DFT results

MACE-MPA-0 (machine-learned potential) gives Hf3Sc2C4B in R3m, No. 160 a formation enthalpy of -0.6 eV atom⁻¹. DFT (LDA) gives TiSiO4 in P-421m an electron band mass of 1.95 m₀. PET-OMat-S (machine-learned potential) gives Ru2CoNiSi8 in R3m a C44 of 48.05 GPa. DFT-PBEsol gives VNbTiN3 in P-6m2, No. 187 (P-6m2-ordered, unlike-pair fraction 14%) (remark: doubtful: it includes the strain energy of another functional's geometry) an energy relative to the ordered P3m1 structure of 1.518 meV per atom. DFT-PBEsol gives orthorhombic CaBr2 a computed energy gap of 4.5 eV. PBE+D3(BJ) predicts that VMoS4 in P-6m2, No. 187 ((0001) biaxial strain, ε = +1%) has a lattice parameter a of 3.176 Å, a unit-cell edge length c of 11.78 Å, a crystal density of 4.440 g/cm³, a mean nearest-neighbor separation of 2.379 Å, a smallest first-neighbour distance of molybdenum of 2.404 Å and a longest Mo bond length in the first coordination shell of 2.404 Å. PET-OMat-S (machine-learned potential) predicts that GaIn2As3 in I-4m2, No. 119 ((001) biaxial strain, ε = +1.2%) has a V/N of 28 Å³/atom. DFT-PBEsol predicts that CdZnO2 in P3m1 (-1.5% biaxial strain in the (0001) plane) has a V/N of 14 Å³/atom. vdW-DF predicts that GeSi2N4 in P2_1/m, No. 11 ((001) biaxial strain, ε_∥ = +2%, ε_⊥ = 0) has an electron band mass of 0.50 m₀. rSCAN gives anti-ThCr2Si2-type BiEr2O2 a spin polarisation in the vicinity of the Fermi level of -94.55 % and a maximum atom-resolved spin moment of 2.756 Bohr magnetons. DFT-PBE gives NbTaNa2O6 in R3, No. 146 ((0001) biaxial strain, ε_∥ = +2%, ε_⊥ = 0) a strain energy of 8.911 meV per atom and a ⟨σ_∥⟩ (tension positive) of 5.516 GPa. HSE06@PBE predicts that an isolated sheet of Zn2PI (remark: doubtful) has an ionization energy of 5.0 eV. EAM (force field) gives NiPt2Co in Cmmm, No. 65 a modulus of rigidity (Hill average) of 61.04 GPa, a Young's modulus (Voigt–Reuss–Hill average) of 167.9 GPa, a Hill-averaged Poisson ratio of 0.375, a longitudinal wave speed c_L in a polycrystal of 4.297 km s⁻¹, a polycrystalline transverse sound velocity of 1.922 km s⁻¹ and a Debye characteristic temperature from elastic data of 276.3 K. MEAM (force field) gives Ni2Co in P-3m1, No. 164 (shear strain of +6.75% between the [1-100] and [0001] directions) a strain energy of 11.96 meV per atom and a shear stress component of 5.056 GPa. DFT-PBE gives BiAlSr2O6 in Fm-3m, No. 225 (in the Sr2AlTaO6 lattice) (remark: doubtful) a direction-averaged optical dielectric constant of 4.676 and a polarization-averaged long-wavelength refractive index of 2.163. PET-OMat-S (machine-learned potential) predicts that Nb2CN in P4/mmm, No. 123 has an energy relative to the ordered R-3m structure of 52.06 meV per atom.